Calculated properties

a-InGaZnO₄ model prepared by cooling at 270 K/ps, O atom (neighbours Ga at 1.77 Å (which has 4 O), Ga at 1.86 Å (4 O), In at 2.10 Å (5 O); 3.3 Å from the defect) at an O vacancy (charge +2; the missing O was bonded to 1 In and 2 Ga; nearest metals Ga at 2.1 Å, In at 2.2 Å, Ga at 2.4 Å, Zn at 3.0 Å and Ga at 3.0 Å), convolved with a 1 eV broadening function, energies calibrated on the observed peak of ZnO by r2SCAN with half a core hole (remark: such values missed their lab check; a learned potential made the glass; includes a lasting rearrangement of the glass) => oxygen K-edge photoabsorption onset (defined by σ reaching 0.25 Mb) 532.87 eV, normalized first moment of the O K-edge XAS spectrum over 528–548 eV 539.33 eV, location of the 1st of 3 maxima in the O K-edge absorption cross-section 535.3 eV, photon energy of O K-edge absorption peak 2 of 3 537.7 eV, energy of the 3rd of 3 absorption maxima at the oxygen K edge 546.8 eV
a-InGaZnO (In:Ga:Zn = 5:1:3), O atom (neighbours Zn at 2.06 Å (which has 5 O), In at 2.09 Å (5 O), In at 2.12 Å (6 O), In at 2.46 Å (5 O)), defect-free, melt-quenched sample 3, broadened by 1 eV, energy scale aligned to the experimental peak of ZnO by r2SCAN with a full core hole (remark: such values missed their lab check; a learned potential made the glass) => oxygen K-edge photoabsorption onset (defined by σ reaching 0.25 Mb) 531.40 eV, normalized first moment of the O K-edge XAS spectrum over 528–548 eV 538.18 eV, location of the 1st of 2 maxima in the O K-edge absorption cross-section 533.2 eV, photon energy of O K-edge absorption peak 2 of 2 537.9 eV